DFT results

| crystal | space group | method | result |
|---|---|---|---|
| Ni3GaB | P63/mmc | DFT-r2SCAN | partial DOS of Ni 3d states at EF per eV and Ni atom 0.60; partial DOS of Ga 4s states at EF per eV and Ga atom 0.048; partial DOS of Ga 4p states at EF per eV and Ga atom 0.24; partial DOS of B 2p states at EF per eV and B atom 0.23 |
| CeRb2CsI8 | P2/m, no. 10 | r2SCAN+rVV10 | partial DOS of Ce 5d states at EF per eV and Ce atom 0.00; partial DOS of Ce 4f states at EF per eV and Ce atom 3.95; partial DOS of I 5p states at EF per eV and I atom 0.033 |
| BaMg2Pt2 | I4/mmm | DFT-r2SCAN | partial DOS of Ba 5d states at EF per eV and Ba atom 0.42; partial DOS of Pt 5d states at EF per eV and Pt atom 0.18 |
| Mo3B | Cmcm, no. 63 | DFT-r2SCAN | partial DOS of Mo 4d states at EF per eV and Mo atom 0.76; partial DOS of B 2p states at EF per eV and B atom 0.091 |
| Sc4CuAuC2 | P-6m2 | DFT-r2SCAN | partial DOS of Sc 3d states at EF per eV and Sc atom 0.70; partial DOS of Cu 3d states at EF per eV and Cu atom 0.064; partial DOS of Au 5d states at EF per eV and Au atom 0.042; partial DOS of C 2p states at EF per eV and C atom 0.11 |
| Ga4Pt7Y3 | C2/m, no. 12 | DFT-r2SCAN | partial DOS of Y 4d states at EF per eV and Y atom 0.51; partial DOS of Pt 5d states at EF per eV and Pt atom 0.22; partial DOS of Ga 4s states at EF per eV and Ga atom 0.033; partial DOS of Ga 4p states at EF per eV and Ga atom 0.38 |
| Be3AuIr2 | P4/mmm, no. 123 | DFT-r2SCAN | partial DOS of Ir 5d states at EF per eV and Ir atom 0.25; partial DOS of Au 5d states at EF per eV and Au atom 0.081 |
| Rh4CaSr2As3 | P-4m2, no. 115 | DFT-r2SCAN | partial DOS of Sr 4d states at EF per eV and Sr atom 0.26; partial DOS of Ca 3d states at EF per eV and Ca atom 0.13; partial DOS of Rh 4d states at EF per eV and Rh atom 0.46; partial DOS of As 4s states at EF per eV and As atom 0.023; partial DOS of As 4p states at EF per eV and As atom 0.36 |
| Fe2Co4GaSi | R-3m | DFT-r2SCAN | partial DOS of Fe 3d states at EF per eV and Fe atom 0.068; partial DOS of Co 3d states at EF per eV and Co atom 0.13; partial DOS of Ga 4s states at EF per eV and Ga atom 0.031; partial DOS of Ga 4p states at EF per eV and Ga atom 0.17; partial DOS of Si 3p states at EF per eV and Si atom 0.20 |
| BiAu9Sr2 | R-3m, no. 166 | DFT-r2SCAN | partial DOS of Sr 4d states at EF per eV and Sr atom 0.24; partial DOS of Au 5d states at EF per eV and Au atom 0.049; partial DOS of Bi 6s states at EF per eV and Bi atom 0.013; partial DOS of Bi 6p states at EF per eV and Bi atom 0.50 |
| Zn2Cu2La3As4 | P-3m1, no. 164 | DFT-r2SCAN | partial DOS of La 5d states at EF per eV and La atom 1.81; partial DOS of La 4f states at EF per eV and La atom 0.13; partial DOS of Cu 3d states at EF per eV and Cu atom 0.13; partial DOS of Zn 3d states at EF per eV and Zn atom 0.013; partial DOS of As 4s states at EF per eV and As atom 0.014; partial DOS of As 4p states at EF per eV and As atom 0.13 |
| Y6MgSe8 | Fm-3m | r2SCAN+rVV10 | partial DOS of Y 4d states at EF per eV and Y atom 0.48; partial DOS of Se 4p states at EF per eV and Se atom 0.046 |